First-principles data

crystal; symmetry; case; expt.; functional; remark; result
Ag₅Ge₂; R3̄m; +0.5% equibiaxial strain in (101̄0); -; RPBE; -; calculated band gap 0.0 eV
GeTi3O8; Cmmm; -; -; PBEsol; -; volume 10 Å³/atom
InAlCO; P63mc; -; -; r²SCAN; -; volume 12 Å³/atom
NbTiC₂; P4/mmm; -; -; r²SCAN; -; volume 11 Å³/atom
FeBrCl; -; sheet, on the lattice of CuBrCl; -; PBEsol; -; work function 5.3 eV
AgP₂BiS₆; -; ultrathin sheet; -; PW91; doubtful; electron affinity 4.2 eV
CdSe; Fm3̄m; -; "CdSe (P63mc): Poisson's ratio 0.37, longitudinal speed of sound 3.86 km/s (300 K), Debye temperature 181 K; CdSe (hexagonal, class 6mm, P63mc): transverse speed of sound 1540 m/s (piezoelectrically stiffened shear mode v4D)"; PBE; -; "Poisson's ratio (Hill average) 0.305; longitudinal speed of sound in a polycrystal 3.799 km/s; transverse speed of sound in a polycrystal 2.014 km/s; elastic Debye temperature 233.8 K"
TiB; Pnma; +2% equibiaxial strain in (001); -; PBEsol; -; "density of states within about 0.2 eV of the Fermi level 0.510 states/eV per atom; energy relative to the unstrained cell 12.34 meV/atom; mean in-plane stress, positive in tension 10.20 GPa"
PbMnS₂; C2/m; -; -; TPSS; doubtful: it includes the strain energy of another functional's geometry; formation energy -0.5 eV/atom
Ca₂Y₂CBi₂; P6̄m2; -; -; r²SCAN; doubtful; density of states within about 0.2 eV of the Fermi level 0.080 states/eV per atom
ScGeSbTe₄; R3m; +2% equibiaxial strain in (0001); -; r²SCAN+rVV10; -; volume 31 Å³/atom
GaP; R3̄m; +0.5% equibiaxial strain in (112̄0); -; MACE-MPA-0+D3(BJ) (machine-learned potential); -; "energy relative to the unstrained cell 0.557 meV/atom; mean in-plane stress, positive in tension 0.897 GPa"